First-principles data

crystal & case & theory & remark & result \\
\hline
clean (111) facet of Cu & bis(hexafluoroacetylacetonato)copper adsorbed on a full inhibitor layer of butanethiol (bound by BuSH → C4H9S* + ½ H2; 6.1 per nm²), cell footprint 1.48 nm² & r2SCAN+rVV10 & - & minimum F(molecule)–H(inhibitor) distance 2.44 Å; h(Cu) of the precursor above the uppermost heavy atom of the unperturbed layer 3.2 Å; Bader charge of the adsorbate -0.35 e \\
clean (110) facet of Mo & MoF6 adsorbed on a full inhibitor layer of acetic acid (bound by AcOH → C2H3O* + O* + ½ H2; 3.9 per nm²), cell footprint 1.54 nm² & r2SCAN+rVV10 & the adsorbed precursor is ionized, so this holds only at about one per cell & minimum F(molecule)–H(inhibitor) distance 2.16 Å; h(Mo) of the precursor above the uppermost heavy atom of the unperturbed layer 1.4 Å; Bader charge of the adsorbate -0.73 e \\